At the r2SCAN level, an O atom (bonded to 2 Ga and 2 Zn at 1.83 to 2.43 Å) in amorphous In-Ga-Zn oxide (In:Ga:Zn = 1:3:6) (defect-free, quenched sample 4) (remark: such values missed their lab check; a learned potential made the glass) shows a quadrupole coupling C_Q of ¹⁷O of 3.72 MHz and a field-gradient asymmetry η of 0.73.
At the HSE06 on r²SCAN geometries level, an O atom (bonded to 3 In and 1 Ga; 3.44 Å from the defect) at interstitial H (charge -1; as a hydroxyl; nearest metals Ga at 2.5 Å, In at 2.6 Å, Zn at 2.8 Å, Zn at 2.9 Å and In at 3.1 Å) in amorphous InGaZnO4 (remark: such values missed their lab check; a learned potential made the glass; it may ionize in a larger cell; metals trap two of the electrons, and in HSE06 such forms are almost never as stable as charge +1) shows a quadrupole coupling C_Q of ¹⁷O of 2.88 MHz.
According to LAK on r²SCAN geometries, an O atom (bonded to 3 In and 1 Ga at 1.92 to 2.42 Å) (the higher in coupling of 2 such) in In-Ga-O in the amorphous phase (In:Ga at. ratio 3:1) (quenched, defect-free, sample ID 3) (remark: such values missed their lab check; a learned potential made the glass) has a quadrupole coupling C_Q of ¹⁷O of 4.53 MHz.
At the HSE06 on r²SCAN geometries level, an O atom (bonded to 4 Zn; 2.64 Å from the defect) at an O vacancy (charge 0; the missing O was bonded to 1 In and 3 Zn; nearest metals Zn at 1.7 Å, Zn at 1.8 Å, Zn at 2.1 Å, In at 2.2 Å and Zn at 2.9 Å) in In-Zn-O in the amorphous phase (In:Zn at. ratio 1:5) (remark: such values missed their lab check; a learned potential made the glass; it may ionize in a larger cell) shows a quadrupole coupling C_Q of ¹⁷O of 2.85 MHz.
At the HSE06 on r²SCAN geometries level, an O atom (bonded to 1 In and 3 Zn; 2.70 Å from the defect) at interstitial H (charge -1; as H on metal; nearest metals Zn at 1.7 Å, Zn at 1.8 Å, Zn at 2.4 Å, Zn at 2.6 Å and Zn at 2.6 Å) in a-In–Ga–Zn–O with cation ratio In:Ga:Zn = 1:1:4 (remark: such values missed their lab check; a learned potential made the glass; usually not the lowest form at this charge) shows a quadrupole coupling C_Q of ¹⁷O of 3.46 MHz.
According to HSE06 on r²SCAN geometries, an O atom (bonded to 3 In and 1 Zn at 2.00 to 2.22 Å) in a-In–Ga–Zn–O with cation ratio In:Ga:Zn = 5:1:3 (quenched, defect-free, sample ID 2) (remark: such values missed their lab check; a learned potential made the glass; the sign means little, as η is near 1) has a quadrupole coupling C_Q of ¹⁷O of -2.47 MHz.
At the LAK on r²SCAN geometries level, an O atom (bonded to 2 In and 1 Ga; 3.13 Å from the defect) at an O vacancy holding one H (charge +1; as H on metal; the missing O was bonded to 3 In; nearest metals In at 1.8 Å, In at 2.2 Å, In at 2.3 Å, In at 3.2 Å and In at 3.6 Å) in a-In–Ga–Zn–O with cation ratio In:Ga:Zn = 10:1:1 (remark: such values missed their lab check; a learned potential made the glass) shows a quadrupole coupling C_Q of ¹⁷O of 5.88 MHz.
According to LAK on r²SCAN geometries, an O atom (bonded to 2 Ga and 1 Zn; 2.83 Å from the defect) at an O vacancy holding one H (charge +1; as H on metal; the missing O was bonded to 2 Ga and 1 Zn; nearest metals Ga at 1.9 Å, Ga at 2.0 Å, Ga at 3.2 Å, Ga at 3.3 Å and Zn at 3.5 Å) in Ga-Zn-O in the amorphous phase (Ga:Zn at. ratio 5:1) (remark: such values missed their lab check; a learned potential made the glass) has a quadrupole coupling C_Q of ¹⁷O of 5.73 MHz.
At the r²SCAN with semicore states level, an O atom (bonded to 1 In and 3 Zn at 1.96 to 2.12 Å) in amorphous In-Ga-Zn oxide (In:Ga:Zn = 2:1:3) (defect-free, quenched sample 1) (remark: such values missed their lab check; a learned potential made the glass) shows a quadrupole coupling C_Q of ¹⁷O of 1.63 MHz.
At the r²SCAN with semicore states level, an O atom (bonded to 3 In and 1 Ga at 1.83 to 2.23 Å) in a-In–Ga–Zn–O with cation ratio In:Ga:Zn = 3:1:2 (quenched, defect-free, sample ID 3) (remark: such values missed their lab check; a learned potential made the glass) shows a quadrupole coupling C_Q of ¹⁷O of 2.19 MHz.
At the HSE06 on r²SCAN geometries level, an O atom (bonded to 4 Zn; 3.58 Å from the defect) at an O vacancy (charge 0; the missing O was bonded to 2 Ga and 1 Zn; nearest metals Ga at 1.6 Å, Ga at 1.6 Å, Zn at 2.9 Å, Zn at 3.4 Å and Zn at 3.4 Å) in Ga-Zn-O in the amorphous phase (Ga:Zn at. ratio 1:2) (remark: such values missed their lab check; a learned potential made the glass; includes a lasting rearrangement of the glass) shows a quadrupole coupling C_Q of ¹⁷O of -1.93 MHz.
According to r2SCAN, an O atom (bonded to 3 Ga; 3.01 Å from the defect) at interstitial H (charge -1; as a hydroxyl; nearest metals Ga at 2.4 Å, Ga at 2.7 Å, Ga at 2.8 Å, Ga at 2.9 Å and Ga at 3.1 Å) in amorphous Ga2O3 (remark: such values missed their lab check; a learned potential made the glass; metals trap two of the electrons, and in HSE06 such forms are almost never as stable as charge +1) has a quadrupole coupling C_Q of ¹⁷O of 5.78 MHz and a field-gradient asymmetry η of 0.39.
At the LAK on r²SCAN geometries level, an O atom (bonded to 1 In and 2 Ga at 1.81 to 2.23 Å) in In-Ga-O in the amorphous phase (In:Ga at. ratio 1:1) (quenched, defect-free, sample ID 2) (remark: such values missed their lab check; a learned potential made the glass) shows a quadrupole coupling C_Q of ¹⁷O of 4.48 MHz.
At the r2SCAN level, an O atom (bonded to 2 In and 2 Zn; 3.29 Å from the defect) at interstitial H (charge -1; as a hydroxyl; nearest metals Zn at 2.4 Å, Zn at 2.5 Å, In at 2.7 Å, Zn at 2.9 Å and Zn at 3.3 Å) in a-In–Ga–Zn–O with cation ratio In:Ga:Zn = 5:1:6 (remark: such values missed their lab check; a learned potential made the glass; it may ionize in a larger cell; metals trap two of the electrons, and in HSE06 such forms are almost never as stable as charge +1) shows a quadrupole coupling C_Q of ¹⁷O of 1.97 MHz and a field-gradient asymmetry η of 0.56.
At the r2SCAN level, an O atom (bonded to 3 In and 1 Zn at 1.98 to 2.44 Å) in a-In–Ga–Zn–O with cation ratio In:Ga:Zn = 3:1:1 (quenched, defect-free, sample ID 3) (remark: such values missed their lab check; a learned potential made the glass) shows a quadrupole coupling C_Q of ¹⁷O of 1.72 MHz and a field-gradient asymmetry η of 0.46.
At the LAK on r²SCAN geometries level, an O atom (bonded to 3 In; 3.13 Å from the defect) at an O vacancy holding two H (charge 0; as two H on metals; the missing O was bonded to 4 In; nearest metals In at 2.1 Å, In at 2.2 Å, In at 2.7 Å, In at 3.0 Å and In at 3.5 Å) in In-Zn-O in the amorphous phase (In:Zn at. ratio 2:1) (remark: such values missed their lab check; a learned potential made the glass; the structure isn't a minimum in HSE06) shows a quadrupole coupling C_Q of ¹⁷O of 5.09 MHz.
According to r2SCAN, an O atom (bonded to 3 In and 1 Zn; to 2 In and 1 Zn without the defect; 3.86 Å from the defect) at an O vacancy holding one H (charge +1; as H on metal; the missing O was bonded to 3 In and 1 Zn; nearest metals Zn at 1.9 Å, In at 2.1 Å, In at 2.2 Å, In at 2.4 Å and In at 3.6 Å) in amorphous In-Ga-Zn oxide (In:Ga:Zn = 4:1:1) (remark: such values missed their lab check; a learned potential made the glass) has a quadrupole coupling C_Q of ¹⁷O of -1.76 MHz and a field-gradient asymmetry η of 0.47.
At the r2SCAN level, an O atom (bonded to 3 Ga; 3.17 Å from the defect) at an O vacancy holding one H (charge -1; as H on metal; the missing O was bonded to 2 Ga and 1 Zn; nearest metals Ga at 1.7 Å, Ga at 1.9 Å, Zn at 2.4 Å, Ga at 2.6 Å and Ga at 3.7 Å) in a-In–Ga–Zn–O with cation ratio In:Ga:Zn = 2:1:1 (remark: such values missed their lab check; a learned potential made the glass; the structure isn't a minimum in HSE06; metals trap two of the electrons, and in HSE06 such forms are almost never as stable as charge +1) shows a quadrupole coupling C_Q of ¹⁷O of 5.78 MHz and a field-gradient asymmetry η of 0.48.
At the r2SCAN level, an O atom (bonded to 1 In and 2 Ga; to 2 In and 2 Ga without the defect; 3.77 Å from the defect) at an O vacancy holding two H (charge +2; as one H on metal and a hydroxyl; the missing O was bonded to 1 In and 2 Ga; nearest metals Ga at 1.8 Å, In at 2.1 Å, Ga at 2.2 Å, In at 3.3 Å and Ga at 3.6 Å) in In-Ga-O in the amorphous phase (In:Ga at. ratio 1:2) (remark: such values missed their lab check; a learned potential made the glass; the structure isn't a minimum in HSE06) shows a quadrupole coupling C_Q of ¹⁷O of 4.32 MHz and a field-gradient asymmetry η of 0.46.
According to r2SCAN, an O atom (bonded to 2 In and 1 Ga; 3.11 Å from the defect) at interstitial H (charge +1; as a hydroxyl; nearest metals Ga at 2.3 Å, Zn at 2.7 Å, In at 2.7 Å, Ga at 2.9 Å and In at 2.9 Å) in a-In–Ga–Zn–O with cation ratio In:Ga:Zn = 1:3:2 (remark: such values missed their lab check; a learned potential made the glass) has a quadrupole coupling C_Q of ¹⁷O of 5.76 MHz and a field-gradient asymmetry η of 0.22.
At the r2SCAN level, an O atom (bonded to 1 In and 2 Ga at 1.81 to 2.20 Å) in In-Ga-O in the amorphous phase (In:Ga at. ratio 1:5) (quenched, defect-free, sample ID 1) (remark: such values missed their lab check; a learned potential made the glass) shows a quadrupole coupling C_Q of ¹⁷O of -4.47 MHz and a field-gradient asymmetry η of 0.35.